First-principles data

1. HCHO(ad) → CH2(ad) + O(ad) on Cp/Ir(111) (Cp precoverage 1.9 × 10¹⁴ cm⁻²), simulation cell of 1.61 nm² in the surface plane: harmonic transition-state theory on rev-vdW-DF2 (remark: this method missed its lab check on clean surfaces' barriers; the layer has a lower arrangement that the search missed) log₁₀ of the forward rate constant kf (s⁻¹) at 200 °C 2.8, log₁₀ of the forward rate constant kf (s⁻¹) at 300 °C 4.6, log₁₀ of the forward rate constant kf (s⁻¹) at 400 °C 5.9
2. reaction CH3OH* → CH3* + OH* on Ru(10-15) precovered with 1.2 dmpd per nm², 1.69 nm² cell, dmpd: 2,4-dimethylpentadienyl: harmonic transition-state theory on r2SCAN+rVV10//rev-vdW-DF2 (remark: the same calculation in rev-vdW-DF2 missed its lab check on clean surfaces' barriers) log₁₀ of the forward rate constant kf (s⁻¹) at 200 °C -1.6, log₁₀ of the forward rate constant kf (s⁻¹) at 300 °C 1.1, log₁₀ of the forward rate constant kf (s⁻¹) at 400 °C 3.0, log10 of the reverse rate constant in s⁻¹ at 300 °C, per site at unit coverages -10.8, log10 of the probability of reaction per impinging gas molecule at 300 °C, provided the layer does not block it -5.8
3. reaction cod* + O* → cyclo[CH2CH2CHCHCH2CHCHCH]* + OH* on Rh(100), cod: 1,5-cyclooctadiene: harmonic transition-state theory on optB88-vdW//rev-vdW-DF2 (remark: the same calculation in rev-vdW-DF2 missed its lab check on barriers; a lower path, on which other bonds change too, may exist) log₁₀(k1/s⁻¹), forward step, per site with θ = 1 for each adsorbed reactant, T = 200 °C 1.6, log₁₀(k1/s⁻¹), forward step, per site with θ = 1 for each adsorbed reactant, T = 300 °C 3.6, log₁₀(k1/s⁻¹), forward step, per site with θ = 1 for each adsorbed reactant, T = 400 °C 5.0, log10 of the reverse rate constant in s⁻¹ at 300 °C, per site at unit coverages -0.7
4. N2H4* → NH2NH* + H* on Mo(110) precovered with 6.2 I/nm², simulation cell of 1.12 nm² in the surface plane: harmonic transition-state theory on r2SCAN+rVV10//rev-vdW-DF2 (remark: the same calculation in rev-vdW-DF2 missed its lab check on clean surfaces' barriers) log₁₀ of the forward rate constant kf (s⁻¹) at 200 °C 6.3, log₁₀ of the forward rate constant kf (s⁻¹) at 300 °C 7.5, log₁₀ of the forward rate constant kf (s⁻¹) at 400 °C 8.3, log10 of the reverse rate constant in s⁻¹ at 300 °C, per site at unit coverages -2.1